orthorhombic CuK2Br3(013) surface [Pnma, No. 62] by DFT (r2SCAN) => E_vac − E_VBM 4.4 eV
monoclinic GaLaTe2(011) surface [P21/m, No. 11] by DFT (r2SCAN) => E_vac − E_VBM 4.8 eV
orthorhombic AlSiCN(010) surface [Pmc21, No. 26] by DFT (r2SCAN) => E_vac − E_VBM 5.8 eV
orthorhombic Zn3HgTe4(010) surface [Pmn21, No. 31] by DFT (r2SCAN) => E_vac − E_VBM 5.3 eV
trigonal Nb4Ra5O15(0001) surface [P-3m1, No. 164] by DFT (r2SCAN) => E_vac − E_VBM 4.8 eV
monoclinic Ta3LuO9(10-2) surface [P21/m, No. 11] by r2SCAN+rVV10 => E_vac − E_VBM 7.2 eV
wolframite-type zinc molybdenum oxide(010) surface by DFT (r2SCAN) => E_vac − E_VBM 7.4 eV
BiInS2 [P21/m], (11-1) surface by r2SCAN+rVV10 => E_vac − E_VBM 5.1 eV
monoclinic HfAgKTe3(10-1) surface [P21/m, No. 11] by DFT (r2SCAN) => E_vac − E_VBM 2.9 eV
delafossite CuAlO2 [R-3m], (01-12) surface by DFT (r2SCAN) => E_vac − E_VBM 4.8 eV
triclinic PtTeCl2(001) surface [P-1, No. 2] by r2SCAN+rVV10 => E_vac − E_VBM 7.1 eV
trigonal Bi2Mn2Ba(10-11) surface [P-3m1, No. 164] by DFT (r2SCAN) => E_vac − E_VBM 3.8 eV
monoclinic Al9Si2O19B(010) surface [Cm, No. 8] by DFT (r2SCAN) => E_vac − E_VBM 6.4 eV
stannite CdAg2GeSe4(001) surface [I-42m, No. 121] by DFT (r2SCAN) => E_vac − E_VBM 5.2 eV
Ruddlesden-Popper distrontium titanate(001) surface by r2SCAN+rVV10 => E_vac − E_VBM 4.2 eV
germanium(100) surface by DFT (r2SCAN) => E_vac − E_VBM 4.8 eV; vs expt.: Ge (Fd-3m): ionisation energy = 4.8 eV (photoelectric threshold)
KMgAs [P4/nmm], (001) surface by r2SCAN+rVV10 => E_vac − E_VBM 2.1 eV
rhombohedral In4Ba3O9(01-12) surface [R32, No. 155] by r2SCAN+rVV10 => E_vac − E_VBM 4.3 eV
rhombohedral MnTb7Br12(11-20) surface [R-3, No. 148] by DFT (r2SCAN) (remark: 4f levels left out) => E_vac − E_VBM 3.9 eV
rhombohedral Cs2ZrB2O6(0001) surface [R-3m, No. 166] by DFT (r2SCAN) => E_vac − E_VBM 3.1 eV
trigonal Mg6Se5S(10-10) surface [P31m, No. 157] by DFT (r2SCAN) => E_vac − E_VBM 6.6 eV
gallium(III) antimonide(110) surface by DFT (r2SCAN) => E_vac − E_VBM 4.7 eV; vs expt.: ionisation energy = 4.76 eV (single crystal, (110) face, photoelectric threshold)
trigonal Cu3RbSe2(0001) surface [P-3m1, No. 164] by DFT (r2SCAN) => E_vac − E_VBM 3.0 eV
orthorhombic Hf2Sr3O7(100) surface [Cmcm, No. 63] by DFT (r2SCAN) => E_vac − E_VBM 4.3 eV
hexagonal YEuSi4N7(11-20) surface [P63mc, No. 186] by DFT (r2SCAN) => E_vac − E_VBM 3.6 eV
monoclinic Mg3TeSe2(010) surface [Cc, No. 9] by DFT (r2SCAN) => E_vac − E_VBM 6.3 eV
monoclinic CdCu2GeTe2S2(100) surface [C2, No. 5] by DFT (r2SCAN) => E_vac − E_VBM 4.9 eV
β′-molybdic anhydride(001) surface by r2SCAN+U => E_vac − E_VBM 8.0 eV; vs expt.: MoO3 (Pnma): ionisation energy = 9.5 eV
monoclinic lithium ruthenate(10-1) surface [C2/m, No. 12] by DFT (r2SCAN) => E_vac − E_VBM 4.4 eV
cubic Ga3Na3Te2O12(110) surface [Ia-3d, No. 230] by DFT (r2SCAN) => E_vac − E_VBM 4.4 eV
TlTaTeO6 [P312], (0001) surface by DFT (r2SCAN) => E_vac − E_VBM 6.3 eV
rhombohedral WGd6O12(0001) surface [R-3, No. 148] by DFT (r2SCAN) => E_vac − E_VBM 5.8 eV